| Compound | Space group | Functional | E_form [eV/atom] |
|---|---|---|---|
| Al7As8BiGa8P8 | #1 | HSEsol | -0.45 |
| Mg4Na3Sn4 | #71 | r2SCAN+rVV10 | -0.23 |